DFT results

Q: What does r²SCAN+rVV10 give for an N atom (in C6H18HfMgN3O; bonded to 2 C and Hf; one of 2 alike) of the adsorbed product of the step Mg-O-H* + Hf(NMe2)4 → Mg-O-Hf(NMe2)3* + HNMe2 (earlier: MgCp2 binds at O-H and loses Cp as CpH, then H2O replaces the grafted group's Cp with OH, releasing CpH) on α-cristobalite SiO2 (101) with silanol number αOH = 4.9 nm⁻² (single silanols) (coverage 0.61 per nm²) (remark: the product may have lower forms)?
A: The d(N–C) is 1.45 Å, the d(N–Hf) is 2.04 Å and the vertical distance above the highest heavy atom of the adsorbate-free surface is 4.7 Å.